Simulation summary

| Crystal | Symmetry | Case | Theory | Result |
|---|---|---|---|---|
| HfPdNiGa | No. 216 | - | MS-B86bl | density of states within about 0.2 eV of the Fermi level 0.619 states/eV per atom; mean Fermi velocity 4.119 10⁵ m/s |
| Ge₃Sc₂Se₃Te₃ | No. 160 | biaxial ε∥ = +1.2%, (0001) plane | TM | calculated band gap 0.00 eV |
| Ga4AlN2As3 | R3m | +1% biaxial strain in the (0001) plane | PET-MAD-S 1.6 (machine-learned potential) | energy relative to the unstrained cell 2.015 meV/atom; mean in-plane stress, positive in tension 1.821 GPa |
| beta-Co₂P₂O₇ | - | spiral order, spins rotating in 120° steps | HSE06 hybrid DFT | calculated band gap 4.43 eV |
| Cs2MgGe | Cmcm | on the lattice of Cs2MgPb | DFT (PBEsol) | calculated band gap 0.00 eV |
| HfWO4 | P4/nmm | - | DFT (PBEsol) | energy of formation -2.54 eV/atom |
| Sn2Zn3S3Se2 | R3m | - | DFT (PBEsol) | volume 24.7 Å³/atom |
| Hf₄CrC₂Te | No. 187 | - | rMS-RPBEl | net moment 0.38 μB/atom |